DFT results

DFT (r2SCAN) gives La$_{3}$CoGe$_{3}$ [C2/m] an occupation n_4s per Ge atom of 1.4, a normalized first moment of the occupied Ge 4s projected density of states about E$_{F}$ of -8.30 eV, an occupation n_4p per Ge atom of 2.9 and a normalized first moment of the occupied Ge 4p projected density of states about E$_{F}$ of -2.28 eV. r2SCAN+U gives CrP2O7 [P21/c] a depth of the other spin channel's band edge below the valence band maximum of 0.44 eV and an opposite-spin CBM relative to the overall CBM of 1.95 eV. DFT (r2SCAN) predicts that Sr$_{2}$EuPtO$_{6}$ [P2$_{1}$/c] has a D(E$_{F}$) of 0.50 per eV per atom. DFT (r2SCAN) predicts that Sr2NiPd3Sn4 [P-4m2] has a DOS at E$_{F}$ with SOC of 0.50 per eV per atom.